Computed values

rev-vdW-DF2 run on boron replacing one host atom in the outermost plane of the ruthenium (0001) surface finished: height of B relative to the top atomic plane of the clean surface = -0.51 Å, shift of B from its lattice site = 0.51 Å, d_min(B–Ru) = 2.19 Å, Bader charge of the boron atom = -0.17 e, maximal displacement magnitude among host atoms = 0.04 Å
rev-vdW-DF2 run on one B atom filling a single Si vacancy 0.4 Å beneath the Sc-terminated (010) facet of ScSi, axes c < a < b (remark: run without spin, though it may be magnetic) finished: height of B relative to the top atomic plane of the clean surface = -0.78 Å, shift of B from its lattice site = 0.38 Å, d_min(B–Si) = 2.16 Å, Bader charge of the boron atom = -1.73 e, maximal displacement magnitude among host atoms = 0.16 Å
rev-vdW-DF2 run on B in place of one N atom 4.3 Å below the TiN(100) surface finished: height of B relative to the top atomic plane of the clean surface = -4.26 Å, shift of B from its lattice site = 0.03 Å, d_min(B–Ti) = 2.12 Å, Bader charge of the boron atom = -1.54 e, maximal displacement magnitude among host atoms = 0.07 Å
rev-vdW-DF2 run on subsurface interstitial B under the Al-terminated θ-CuAl2(001) surface, 1.4 B atoms/nm², most stable site up to 2.15 Å deep finished: height of B relative to the top atomic plane of the clean surface = -1.11 Å, d_min(B–Al) = 2.16 Å, d_min(B–Cu) = 2.25 Å, Bader charge of the boron atom = -2.45 e
rev-vdW-DF2 run on single boron solute atom on a substitutional site 1.2 Å below the (110) surface of rhodium, relaxed B position: off-site finished: height of B relative to the top atomic plane of the clean surface = -0.04 Å, shift of B from its lattice site = 1.17 Å, d_min(B–Rh) = 2.09 Å, Bader charge of the boron atom = 0.26 e, maximal displacement magnitude among host atoms = 0.26 Å
rev-vdW-DF2 run on B incorporated at one Si lattice site lying 4.2 Å under the mixed Ru/Si termination of CsCl-type RuSi(110) finished: height of B relative to the top atomic plane of the clean surface = -3.72 Å, shift of B from its lattice site = 0.76 Å, d_min(B–Ru) = 2.12 Å, d_min(B–Si) = 2.27 Å, Bader charge of the boron atom = 0.00 e, maximal displacement magnitude among host atoms = 0.08 Å
rev-vdW-DF2 run on B_Rh defect 2.3 Å beneath the Al/Rh-terminated (110) surface of RhAl, relaxed B position: off-site finished: height of B relative to the top atomic plane of the clean surface = -1.16 Å, shift of B from its lattice site = 1.40 Å, d_min(B–Rh) = 2.13 Å, d_min(B–Al) = 2.24 Å, Bader charge of the boron atom = -0.32 e, maximal displacement magnitude among host atoms = 0.92 Å
rev-vdW-DF2 run on one B atom filling a single Ta vacancy 0.8 Å beneath the Si-terminated (10-12) facet of TaSi2, relaxed B position: off-site (remark: a host atom moved far off its site; metastable, as the impurity lies lower away from the site) finished: height of B relative to the top atomic plane of the clean surface = -1.01 Å, shift of B from its lattice site = 1.09 Å, d_min(B–Si) = 2.02 Å, Bader charge of the boron atom = -1.55 e, maximal displacement magnitude among host atoms = 1.27 Å
rev-vdW-DF2 run on surface-bound B atom on a slab of Al3Sc(111) with Al and Sc in the top layer, B at its most stable site, 1.1 atoms/nm² finished: height of B relative to the top atomic plane of the clean surface = 0.20 Å, d_min(B–Al) = 2.08 Å, Bader charge of the boron atom = -2.26 e
rev-vdW-DF2 run on Si-terminated tetragonal WSi2(112) with one W atom 1.2 Å below the surface replaced by B, relaxed B position: off-site (remark: metastable, as a structure with a displaced host atom lies lower) finished: height of B relative to the top atomic plane of the clean surface = -1.93 Å, shift of B from its lattice site = 1.18 Å, d_min(B–Si) = 2.02 Å, d_min(B–W) = 2.29 Å, Bader charge of the boron atom = -1.39 e, maximal displacement magnitude among host atoms = 0.67 Å
rev-vdW-DF2 run on one B atom filling a single Ru vacancy 4.3 Å beneath the Al-terminated (100) facet of RuAl, relaxed B position: off-site finished: height of B relative to the top atomic plane of the clean surface = -5.02 Å, shift of B from its lattice site = 0.95 Å, d_min(B–Ru) = 2.12 Å, d_min(B–Al) = 2.16 Å, Bader charge of the boron atom = -0.76 e, maximal displacement magnitude among host atoms = 0.29 Å
rev-vdW-DF2 run on adsorbed B atom on the Pt(111) surface, B at its most stable site, 2.1 atoms/nm² finished: height of B relative to the top atomic plane of the clean surface = 1.10 Å, d_min(B–Pt) = 1.98 Å, Bader charge of the boron atom = 0.81 e
rev-vdW-DF2 run on boron replacing one host atom in the outermost plane of the tungsten (100) surface, relaxed B position: off-site finished: height of B relative to the top atomic plane of the clean surface = -0.79 Å, shift of B from its lattice site = 0.83 Å, d_min(B–W) = 2.27 Å, Bader charge of the boron atom = -0.86 e, maximal displacement magnitude among host atoms = 0.29 Å
rev-vdW-DF2 run on B substituting for one Si atom at a depth of 4.6 Å in Si/Ti-terminated C54-TiSi2(131), axes chosen so that a < b < c finished: height of B relative to the top atomic plane of the clean surface = -4.60 Å, shift of B from its lattice site = 0.04 Å, d_min(B–Si) = 2.31 Å, d_min(B–Ti) = 2.48 Å, Bader charge of the boron atom = -0.84 e, maximal displacement magnitude among host atoms = 0.22 Å
rev-vdW-DF2 run on substitutional B at the Co site 0.1 Å below the Co/Si-terminated CoSi(100) surface finished: height of B relative to the top atomic plane of the clean surface = -0.44 Å, shift of B from its lattice site = 0.54 Å, d_min(B–Co) = 2.12 Å, d_min(B–Si) = 2.17 Å, Bader charge of the boron atom = -0.83 e, maximal displacement magnitude among host atoms = 0.20 Å